According to r2SCAN+rVV10, NbZr₂BiO₈ (P1̄) has a mass per unit volume of 6.78 g/cm^3, a signed distance to the hull of all other phases (positive above) of 25 meV per atom and an atomization energy per atom of 6.73 eV atom⁻¹.

At the r2SCAN level, the ZnCdSi₂As₄ (110) surface (I4̄) shows a surface energy per unit area of 0.68 J m-2.

At the r2SCAN level, IrPS (P213) shows a B0 of 204 GPa.

At the HSE06 level, Ba3Nb4O13 (C2/c) shows a calculated min. direct gap of 5.77 eV.

According to r2SCAN, the (21-30) surface of LaMoGe3 (P63/mmc) has a surface energy per unit area of 1.17 J m-2.

At the r2SCAN level, InZnIr (Pnma) shows an atomic volume of 16.6 Å³/atom.

At the r2SCAN level, CuHfGe (Pnma) shows a mass per unit volume of 11.13 g/cm^3, a signed distance to the hull of all other phases (positive above) of 14 meV per atom, an atomization energy per atom of 5.28 eV atom⁻¹ and a D(EF) of 0.40 per eV per atom.

At the r2SCAN+rVV10 level, TlPt₃As (P4/nmm) shows a calculated band gap of 0.00 eV.